DFT results

[DFT (PBEsol)] Ru4Ag2CuNi5 [Cm], Cm order with 33% unlike pairs: cell volume per atom = 12.7 A^3/atom
[BEEF-vdW] YNi2B2 [Fddd]: cell volume per atom = 12.5 A^3/atom
[rMS-RPBEl] CdSn4Se5 [I4/m], +1.5% biaxial strain in the (001) plane (remark: doubtful: the cells may differ in a second way, such as a distortion that only some of them made, so their differences needn't come from the stated change): cell volume per atom = 27.6 A^3/atom
[DFT (PBEsol)] Mo2VSi2 [P4/mbm]: cell volume per atom = 13.7 A^3/atom